DFT results

2H-silver cobalt oxide(10$\bar{1}$1) surface, terminated by half a plane of Co over O, from the bulk band edges by r2SCAN+U -> electron affinity χ 3.44 eV
Al$_3$As$_2$CuSe$_2$ (P$\bar{4}$m2), self-trapped hole (STH) by r2SCAN meta-GGA (remark: no self-trapped carrier was found) -> energy gain of the trapped state over the delocalized state 0.00 eV
Sr(OH)2 (Pnma), (001) surface, ending in OH over H, O and Sr by r2SCAN meta-GGA -> outward relaxation of surface O atoms relative to the slab center -0.23 Å, outward relaxation of surface H atoms relative to the slab center 0.69 Å
CuGd$_2$RbSe$_4$(001) surface (Cmcm), terminated by half a plane of RbCuSe over Se, from the bulk band edges by HSE06 hybrid DFT -> electron affinity χ 3.34 eV